crystal	symmetry	functional	result
Ag5AsS5	C2/m	r²SCAN	permittivity at 633 nm (ε1) 5.3; permittivity at 633 nm (ε2) 5.9
Mg3GaN	Pm-3m	r²SCAN	field gradient Vzz (Mg) -3.74 ×10²¹ V/m²; field gradient's asymmetry (Mg) 0.00; quadrupole coupling size (Mg) 18.0 MHz; highest NQR line (Mg) 5.40 MHz; field gradient Vzz (Ga) 0.00 ×10²¹ V/m²; field gradient Vzz (N) 0.00 ×10²¹ V/m²
Ag₂As₄Ba₄Mn₂O₁₇	P1, #1	r2SCAN+U shifted to the HSE06 gap	calculated onset above band gap 0.25 eV; onset of direct absorption at 10 per μm 4.72 eV; direct absorption at 589 nm 0.00 per μm; efficiency of an ideal solar cell 0.5 μm thick by direct absorption 4.9 %
MoSe₂Te₂W	P3m1, #156	r2SCAN+rVV10 shifted to the HSE06 gap	calculated onset above band gap 0.56 eV; onset of direct absorption at 10 per μm 1.79 eV; direct absorption at 589 nm 21 per μm; efficiency of an ideal solar cell 0.5 μm thick by direct absorption 16.8 %
C18H14N2O4S	P-1	r2SCAN with spin–orbit coupling	valence spin splitting 0.00 meV; valence spin splitting coefficient α 0.00 eV Å; conduction spin splitting 0.00 meV; conduction spin splitting coefficient α 0.00 eV Å
K3PrDy2S6	C2/m	r2SCAN+rVV10	formation energy -2.18 eV/atom
BaGaSr	I4mm, #107	r2SCAN+rVV10	bulk modulus 18 GPa
AuBe₄Cu	F-43m, #216	r²SCAN	absorption of a small sphere in water (400 to 700 nm) 16 μm²/μm³; absorption of a small sphere in water (700 to 1350 nm) 7.3 μm²/μm³